DFT results

DFT-r2SCAN run on Cu2GeTe3 (space group Cm), Re-on-Ge substitution (Re_Ge), 1-in-5 replacement finished: lattice constant a = 7.311 Å, lattice constant b = 12.61 Å, lattice constant c = 4.263 Å, mean distance from the doped site to its 4 nearest neighbours = 2.547 Å, change in volume per atom = -0.705 %
DFT-r2SCAN run on PtPdAgGa (space group P4mm) finished: lattice constant a = 2.915 Å, lattice constant c = 7.200 Å
DFT-r2SCAN run on TiAg2Cu3Al4 (space group Cm), Li-on-Ag substitution (Li_Ag) (13-fold site), 1-in-6 replacement finished: lattice constant a = 12.89 Å, lattice constant b = 4.158 Å, lattice constant c = 6.438 Å, mean distance from the doped site to its 13 nearest neighbours = 2.791 Å, change in volume per atom = -0.828 %
DFT-PBEsol run on ZnOsF6 (space group P3) finished: lattice constant a = 5.171 Å, lattice constant c = 13.51 Å, density = 5.884 g/cm³, mean distance to the nearest neighbour = 1.926 Å, mean distance from Os to its 6 nearest neighbours = 1.941 Å
DFT-r2SCAN run on ScCuAlSn (space group Pmmm) finished: lattice constant a = 4.099 Å, lattice constant b = 4.150 Å, lattice constant c = 4.175 Å, density = 5.943 g/cm³, mean distance to the nearest neighbour = 2.917 Å, mean distance from Sn to its 12 nearest neighbours = 2.929 Å
DFT-r2SCAN run on CaLaCuSSe2 (space group Cmcm) finished: lattice constant a = 4.055 Å, lattice constant b = 12.94 Å, lattice constant c = 10.97 Å
DFT-HSE06 run on CsLiCu2Br4 (space group I222) finished: lattice constant a = 6.750 Å, lattice constant c = 9.360 Å, density = 3.550 g/cm³, mean distance to the nearest neighbour = 2.498 Å, mean distance from Cu to its 3 nearest neighbours = 2.416 Å
DFT-r2SCAN run on Nb2MoRu (space group Fm-3m), Pb-on-Mo substitution (Pb_Mo), 1-in-8 replacement finished: lattice constant a = 6.407 Å, mean distance from the doped site to its 8 nearest neighbours = 2.878 Å, change in volume per atom = 1.526 %
DFT-r2SCAN run on ScPdP (space group Pnma) finished: lattice constant a = 6.584 Å, lattice constant b = 3.827 Å, lattice constant c = 7.513 Å
DFT-HSE06 run on NaMnO4 (space group P21/c), Fe substituting for Mn, 1 in 4 finished: lattice constant a = 5.993 Å, lattice constant b = 8.618 Å, lattice constant c = 8.866 Å, mean distance from the doped site to its 4 nearest neighbours = 1.612 Å, change in volume per atom = -0.372 %
DFT-r2SCAN run on CaZrIr4Si4 (space group P4/mmm), Ge-on-Si substitution (Ge_Si) (site 2 of 2), 1-in-16 replacement finished: lattice constant a = 4.028 Å, lattice constant c = 9.920 Å, mean distance from the doped site to its 5 nearest neighbours = 2.473 Å, change in volume per atom = 0.425 %
DFT-r2SCAN run on Zr2Co12P7 (space group P-6), Sc substituting for Zr (18-fold site), 1 in 4 finished: lattice constant a = 8.834 Å, lattice constant c = 3.542 Å, mean distance from the doped site to its 18 nearest neighbours = 2.911 Å, change in volume per atom = -0.186 %
DFT-r2SCAN run on LuNi4Cd (space group F-43m) finished: lattice constant a = 6.898 Å
DFT-HSE06 run on Cd4S3Te (space group R3m) finished: lattice constant a = 4.275 Å, lattice constant c = 42.06 Å, density = 5.040 g/cm³, mean distance to the nearest neighbour = 2.577 Å, shortest distance between two atoms = 2.533 Å
DFT-r2SCAN run on TaNb5As2P4 (space group P1), W-on-Ta substitution (W_Ta), 1-in-4 replacement finished: lattice constant a = 3.374 Å, lattice constant b = 3.367 Å, lattice constant c = 17.48 Å, mean distance from the doped site to its 6 nearest neighbours = 2.521 Å, change in volume per atom = -0.360 %
DFT-r2SCAN run on InGa3P2As2 (space group Amm2), S-on-As substitution (S_As), 1-in-8 replacement finished: lattice constant a = 4.049 Å, lattice constant b = 7.968 Å, lattice constant c = 11.34 Å, mean distance from the doped site to its 4 nearest neighbours = 2.509 Å, change in volume per atom = 0.142 %